Al1 Nb2 in P42/mnm by r²SCAN → electronic density of states at the Fermi level N(EF) 0.61 per eV per atom
Ga12 In1 Y4 in Im-3m by r²SCAN → electronic density of states at the Fermi level N(EF) 0.44 per eV per atom
Ag1 As1 Rh1 Sr1 in P4/nmm by r²SCAN → electronic density of states at the Fermi level N(EF) 0.33 per eV per atom
Nb2 S1 in C2/m by r²SCAN → electronic density of states at the Fermi level N(EF) 0.55 per eV per atom
Au1 Mg1 O6 Pt2 in Cmmm by r²SCAN → electronic density of states at the Fermi level N(EF) 0.23 per eV per atom
Pt6 Rh1 Ru1 in C2/m by r²SCAN → electronic density of states at the Fermi level N(EF) 1.31 per eV per atom
Ca1 Cu8 Sc3 in P3m1 by r²SCAN → electronic density of states at the Fermi level N(EF) 0.65 per eV per atom
Fe4 Hf1 In1 in F-43m by r²SCAN → electronic density of states at the Fermi level N(EF) 1.06 per eV per atom
LaYPd4Sn2 in P-6m2 by r²SCAN → electronic density of states at the Fermi level N(EF) 0.52 per eV per atom
Ba1 In3 Rh1 in Cmmm by r²SCAN → electronic density of states at the Fermi level N(EF) 0.43 per eV per atom
LuSi (lutetium monosilicide) in Cmcm by r²SCAN → electronic density of states at the Fermi level N(EF) 0.42 per eV per atom
Ag2 S3 Sb1 in Imm2 by r2SCAN+rVV10 → electronic density of states at the Fermi level N(EF) 0.24 per eV per atom
MgCu2Au2 in C2/m by r²SCAN → electronic density of states at the Fermi level N(EF) 0.27 per eV per atom
Fe3 Ni1 P8 in P2/m by r²SCAN → electronic density of states at the Fermi level N(EF) 0.13 per eV per atom
C6 Mn21 Ta2 in Fmm2 by r²SCAN → electronic density of states at the Fermi level N(EF) 0.50 per eV per atom
B4 Mg1 Sc1 in P6/mmm by r²SCAN → electronic density of states at the Fermi level N(EF) 0.15 per eV per atom
Ga2 Mn1 Pt2 in Pmmn by r²SCAN → electronic density of states at the Fermi level N(EF) 0.34 per eV per atom
CaBi2NpO8 in Cmmm by r²SCAN → electronic density of states at the Fermi level N(EF) 0.15 per eV per atom
Ag6 Al2 Zn1 in C2/c by r²SCAN → electronic density of states at the Fermi level N(EF) 0.22 per eV per atom
Sc4PtC2 in Cmcm by r²SCAN → electronic density of states at the Fermi level N(EF) 0.62 per eV per atom
Al1 Rh2 in Pnma by r²SCAN → electronic density of states at the Fermi level N(EF) 0.57 per eV per atom
Au9 Mg2 Zn1 in P4/mmm by r²SCAN → electronic density of states at the Fermi level N(EF) 0.30 per eV per atom
Ca2 Ga3 Ir4 Zr1 in P-4m2 by r²SCAN → electronic density of states at the Fermi level N(EF) 0.55 per eV per atom
Ag1 Mn1 N1 Ni2 in P4/mmm by r²SCAN → electronic density of states at the Fermi level N(EF) 0.33 per eV per atom